Computed values

| Formula | Space group | System | Functional | Result |
|---|---|---|---|---|
| SrTaF7 | P21/m | (10-1) surface, ending in F over 2 F | r²SCAN | filled surface states above valence top 0.43 eV; tensile surface stress averaged over directions 0.5 N/m |
| EuCr2As2 | I4/mmm | - | r²SCAN | formation energy -0.7 eV/atom |
| Sr2GeSe4 | Ama2 | N on Se's site, site 4b at 0.25 0.08 0.81, in the growth that favours it most | r2SCAN+rVV10 with HSE06 band edges | formation energy with Fermi level in mid gap 2.82 eV |
| orthorhombic TiSn₃O₈ | Immm | Ti(Sn), site 2b at 0 0.5 0.5, in the growth that favours it most | r2SCAN with HSE06 band edges | formation energy with Fermi level at valence band top (charge 0) 0.00 eV |